DFT results

Within r²SCAN+rVV10, Mg3GaBi2 (space group C2/m, #12) is found to have a DOS at the Fermi level (SOC included) of 0.29 per eV per atom.
Within r²SCAN+rVV10, Ba6BiS2I3 (space group C2/m) is found to have a DOS at the Fermi level (SOC included) of 0.39 per eV per atom.
Within r²SCAN, CrPt6In (space group P4/mmm) is found to have a DOS at the Fermi level (SOC included) of 1.10 per eV per atom.
WIr5 (space group Cmmm, #65) was studied in r²SCAN, where its DOS at the Fermi level (SOC included) equals 0.60 per eV per atom and its cohesion energy calculated with SO coupling equals 6.82 eV per atom.